- Mg$_3$Pt$_{12}$Ag intermetallic (#123), neutral Mg$_{Pt}$ (site 3 of 5), pure-element reservoirs, 32-atom supercell: hybrid DFT (HSE06) (remark: doubtful: it includes the strain energy of another functional's geometry) E$_{form}$ -0.90 eV
- NbMoNi2Al4 (P-4m2), neutral Ni-on-Al antisite (next to 4 Al, 4 Nb and 4 Ni), 32-atom cell, from the pure elements: DFT (PBEsol) E$_{form}$ 0.28 eV
- titanium palladium antimonide (Ti$_6$PdSb$_2$) (#157), neutral V$_{Sb}$, pure-element reservoirs, 27-atom supercell: PET-OMat-S (machine-learned potential) E$_{form}$ 3.38 eV
- sodium calcium lutetium hydride (NaCaLuH$_6$) (#174), neutral V$_{H}$ (10-fold site), pure-element reservoirs, 27-atom supercell: DFT (PBEsol) E$_{form}$ 1.40 eV
- zircon-type CrLuO$_4$, neutral V$_{Lu}$, pure-element reservoirs, 36-atom supercell: OFR2 (remark: doubtful: it includes the strain energy of another functional's geometry) E$_{form}$ 8.45 eV
- scandium gold oxide (ScAuO$_3$) (#65), neutral Sc$_{Au}$ (site 1 of 2), pure-element reservoirs, 30-atom supercell: DFT (r2SCAN) E$_{form}$ -9.45 eV
- Sr$_3$LaPt$_8$ intermetallic (#8), neutral V$_{Pt}$ (site 1 of 4), pure-element reservoirs, 36-atom supercell: r2SCAN+D3(BJ)+SOC (remark: doubtful: it includes the strain energy of another functional's geometry) E$_{form}$ 2.44 eV
- CoP$_2$O$_7$ (#5), neutral Co$_{P}$, pure-element reservoirs, 30-atom supercell: r2SCAN+rVV10 E$_{form}$ 6.30 eV
- potassium sodium indium arsenide (K$_2$NaInAs$_2$) (#15), neutral K$_{In}$, pure-element reservoirs, 24-atom supercell: PET-OMat-S (machine-learned potential) E$_{form}$ 1.93 eV
- cesium rubidium indium oxide (CsRbIn$_2$O$_2$) (#8), neutral H$_{i}$, pure-element reservoirs, 36-atom supercell: hybrid DFT (HSE06) (remark: doubtful: it includes the strain energy of another functional's geometry) E$_{form}$ 0.73 eV
- Sc$_5$CSe$_4$ (#87), neutral Sc$_{i}$, pure-element reservoirs, 30-atom supercell: DFT (r2SCAN) E$_{form}$ 3.81 eV
- Al$_5$Ga$_3$P$_6$As$_2$ (#6), neutral V$_{P}$ (site 1 of 6), pure-element reservoirs, 32-atom supercell: DFT (r2SCAN) E$_{form}$ 4.51 eV
- LaSe$_2$ (lanthanum diselenide) (#12), neutral F$_{i}$, in the selenium-rich limit, using a cell of 24 atoms: r2SCAN+SOC (remark: doubtful: it includes the strain energy of another functional's geometry) E$_{form}$ -2.29 eV
- copper indium gallium oxide (Cu$_2$InGaO$_4$) (#164), neutral Cu$_{i}$, pure-element reservoirs, 32-atom supercell: DFT (r2SCAN) E$_{form}$ 2.89 eV
- Al$_2$GaB$_3$N$_6$ (#6), neutral Ga$_{Al}$ (site 2 of 2), pure-element reservoirs, 24-atom supercell: PET-OMAD-S (machine-learned potential) E$_{form}$ 1.73 eV
- AuCuIn2Sn4 (P3m1), neutral Sn vacancy (next to 3 Au and 3 Cu), 32-atom cell, from the pure elements: hybrid DFT (HSE06) (remark: doubtful: it includes the strain energy of another functional's geometry) E$_{form}$ 1.11 eV
- YAu$_2$Al$_3$ intermetallic (#191), neutral Au$_{i}$, pure-element reservoirs, 54-atom supercell: MACE-MPA-0 (machine-learned potential) E$_{form}$ -0.21 eV
- Sc4Ir2PdZn (R-3m), neutral Zn vacancy, 32-atom cell, from the pure elements: DFT (r2SCAN) E$_{form}$ 0.52 eV
- yttrium scandium nitride (Y$_3$Sc$_5$N$_8$) (#12), neutral Sc$_{i}$, pure-element reservoirs, 32-atom supercell: DFT-LDA (remark: doubtful: it includes the strain energy of another functional's geometry) E$_{form}$ 3.58 eV
- ZnCd$_5$S$_4$Se$_2$ (#156), neutral V$_{S}$ (site 4 of 4), pure-element reservoirs, 36-atom supercell: DFT (PBEsol) E$_{form}$ 2.57 eV
- platinum palladium telluride (Pt$_5$PdTe$_{12}$) (#12), neutral V$_{Pt}$ (site 2 of 3), pure-element reservoirs, 36-atom supercell: HSE06+D3(BJ) (remark: doubtful: it includes the strain energy of another functional's geometry) E$_{form}$ 3.03 eV
- strontium tin fluoride (SrSnF$_6$) (#149), neutral Li$_{i}$, pure-element reservoirs, 24-atom supercell: DFT (r2SCAN) (remark: doubtful) E$_{form}$ -1.07 eV
- GaIn$_7$As$_5$Sb$_3$ (#160), neutral In$_{As}$ (site 2 of 5), pure-element reservoirs, 48-atom supercell: r2SCAN+rVV10 (remark: doubtful: it includes the strain energy of another functional's geometry) E$_{form}$ 2.14 eV
- MgGa$_2$Al$_2$ intermetallic (#139), neutral Mg$_{Al}$, pure-element reservoirs, 45-atom supercell: DFT (PBEsol) E$_{form}$ -0.15 eV
- vanadium tungsten silicide (V$_6$WSi) (#200), neutral Vac$_{Si}$, pure-element reservoirs, 32-atom supercell: hybrid DFT (HSE06) (remark: doubtful: it includes the strain energy of another functional's geometry) E$_{form}$ 5.68 eV
- Y$_5$CS$_5$ (#2), neutral C$_{i}$, pure-element reservoirs, 33-atom supercell: DFT-LDA (remark: doubtful: it includes the strain energy of another functional's geometry) E$_{form}$ -0.40 eV
- Mo2S3Te (P2/m), neutral Te interstitial, 24-atom cell, from the pure elements: MACE-MPA-0 (machine-learned potential) (remark: doubtful: it includes the strain energy of another functional's geometry) E$_{form}$ 2.62 eV
- Mg$_2$Sr$_2$SiGe (#99), neutral V$_{Sr}$ (next to 4 Ge, 4 Mg and 1 Si), pure-element reservoirs, 24-atom supercell: r2SCAN+SOC E$_{form}$ 2.70 eV
- magnesium lanthanum ruthenium germanide (MgLaRu$_2$Ge$_2$) (#99), neutral Ge$_{Mg}$, pure-element reservoirs, 24-atom supercell: r2SCAN+SOC (remark: doubtful: it includes the strain energy of another functional's geometry) E$_{form}$ 0.96 eV
- delta-lithium aluminum oxide, neutral V$_{O}$, pure-element reservoirs, 40-atom supercell: DFT (PBEsol) E$_{form}$ 6.89 eV
- CsCl-type TiBe, neutral Ti$_{Be}$, in the beryllium-rich limit, using a cell of 64 atoms: DFT (r2SCAN) E$_{form}$ 2.03 eV
- Pd$_4$In$_3$Al intermetallic (#123), neutral Pd$_{In}$ (next to 1 Al, 5 In and 8 Pd), pure-element reservoirs, 32-atom supercell: N12 (remark: doubtful: it includes the strain energy of another functional's geometry) E$_{form}$ 0.25 eV